Calculated properties

MgCuAgZn6 (space group Cm)
functional: HISS
remark: doubtful: it includes the strain energy of another functional's geometry
ΔH_mix relative to MgCu2Zn6 (C2/m) and MgAg2Zn6 (C2/m): 8.130 meV per atom